Simulation summary

r2SCAN+SOC predicts that BaCa3Zn4Ge4 in C2/m, no. 12 has a volume per atom of 23.2 Å3/atom.